DFT results

In the lab, LiVO2 (R-3m) shows a density of 4.4 g/cm³. When LiVO₂ (space group I4₁/amd) is calculated with r2SCAN meta-GGA, the density is 4.39 g/cm³, the cohesive energy is 5.51 eV/atom and the states at Fermi level is 0.31 per eV per atom.
Measurements on VO(SO4) (α, P4/n) find a density of 3.36 g/cm³ (powder, X-ray density). We ran r²SCAN+U on vanadium oxysulfate (space group C2) and found that its density is 3.43 g/cm³ and its energy above competing phases is 20 meV/atom.
We ran r²SCAN+rVV10 on ordered In₀.₂Al₀.₈As (space group P2₁) and found that its density is 4.19 g/cm³, its energy above competing phases is 3 meV/atom and its cohesive energy is 3.85 eV/atom.
We ran DFT (PBEsol) on Co₃Be₃SiB₂ (space group P6̄2m) and found that its density is 5.47 g/cm³, its energy above competing phases is 202 meV/atom and its states at Fermi level is 0.39 per eV per atom.
When Ta₃C₂P (space group R3m) is calculated with r2SCAN meta-GGA, the density is 13.17 g/cm³, the energy above competing phases is 46 meV/atom, the cohesive energy is 7.84 eV/atom and the states at Fermi level is 0.25 per eV per atom.
We ran r2SCAN meta-GGA on Ag2Hg2AsI3 (space group Pmc21) (no spin) and found that its density is 6.43 g/cm³ and its cohesive energy is 1.90 eV/atom.
We ran r2SCAN meta-GGA on Mo₉TcGe₂B₄ (space group Cm) (no spin) and found that its density is 9.34 g/cm³, its cohesive energy is 5.88 eV/atom and its states at Fermi level is 0.604 per eV per atom.
We ran r2SCAN meta-GGA on TlSe-type TlInS2 (space group I4/mcm) and found that its density is 6.09 g/cm³, its energy above competing phases is 18 meV/atom and its cohesive energy is 3.28 eV/atom.
We ran r²SCAN+U on molybdenum(II) oxide (space group P4₂/mmc) and found that its density is 6.50 g/cm³ and its energy above competing phases is 245 meV/atom.
When ordered AlSb₀.₅As₀.₅ (space group I4̄2d) is calculated with r²SCAN+rVV10, the density is 4.04 g/cm³, the energy above competing phases is 18 meV/atom and the cohesive energy is 3.74 eV/atom.
In experiments on NiSi2 (Fm-3m), the density is 4.83 g/cm³ (cubic, 298 K). We ran r2SCAN meta-GGA on CaF2-type nickel disilicide and found that its density is 4.88 g/cm³, its energy above competing phases is -27 meV/atom and its states at Fermi level is 0.27 per eV per atom.
When PtCu₃ (space group Pm3̄m) is calculated with r2SCAN meta-GGA, the density is 12.81 g/cm³, the energy above competing phases is -21 meV/atom, the cohesive energy is 4.50 eV/atom and the states at Fermi level is 0.39 per eV per atom.
When GeSbS (space group P222₁) is calculated with r²SCAN+rVV10, the density is 4.61 g/cm³, the energy above competing phases is -6 meV/atom and the cohesive energy is 3.52 eV/atom.
We ran r²SCAN+U on MgFeV₄O₁₂ (space group C2/c) and found that its density is 3.18 g/cm³ and its energy above competing phases is 18 meV/atom.
We ran r²SCAN+rVV10 on Sn₄P₃H (space group R3̄m) and found that its density is 5.90 g/cm³, its energy above competing phases is 161 meV/atom, its cohesive energy is 3.24 eV/atom and its states at Fermi level is 0.37 per eV per atom.
We ran r2SCAN meta-GGA on YTe₂ (space group P4/nmm) and found that its density is 6.49 g/cm³, its energy above competing phases is 71 meV/atom, its cohesive energy is 4.23 eV/atom and its states at Fermi level is 0.16 per eV per atom.
When Rb₄Bi₃SbF₁₆ (space group P1) (no spin) is calculated with r2SCAN meta-GGA, the density is 5.78 g/cm³ and the cohesive energy is 3.85 eV/atom.
We ran r²SCAN+rVV10 on Cs₂NaNiPd₂RhTe₆ (space group C2/m) and found that its density is 6.16 g/cm³, its energy above competing phases is 33 meV/atom and its cohesive energy is 3.55 eV/atom.
Experimentally, MgSiN2 (Pna21) has a density of 3.12 g/cm³ (X-ray density, X-ray powder diffraction). We ran r2SCAN meta-GGA on chalcopyrite magnesium silicon nitride (space group I4̄2d) and found that its density is 3.16 g/cm³, its energy above competing phases is 33 meV/atom and its cohesive energy is 5.33 eV/atom.
In experiments on W5Si3 (I4/mcm), the density is 14.4 g/cm³ (298 K). When pentatungsten trisilicide (space group I4/mcm) is calculated with r2SCAN meta-GGA, the density is 14.58 g/cm³, the energy above competing phases is 20 meV/atom, the cohesive energy is 6.89 eV/atom and the states at Fermi level is 0.46 per eV per atom.
We ran r2SCAN meta-GGA on RuVO4 (space group P21) and found that its density is 5.96 g/cm³, its energy above competing phases is 6 meV/atom, its cohesive energy is 5.65 eV/atom and its states at Fermi level is 0.19 per eV per atom.
When KSrLaTe7 (space group Cmcm) is calculated with rev-vdW-DF2, the density is 5.51 g/cm³, the energy above competing phases is 69 meV/atom and the states at Fermi level is 0.30 per eV per atom.
When YAgO₂ (space group R3̄m) is calculated with r2SCAN meta-GGA, the density is 5.76 g/cm³, the energy above competing phases is -6 meV/atom and the cohesive energy is 5.65 eV/atom.
Experiment gives V2O5 (Pmmn) a density of 3.357 g/cm³. We ran r²SCAN+U+rVV10 on vanadia (space group Cmm2) and found that its density is 3.55 g/cm³ and its energy above competing phases is 37 meV/atom.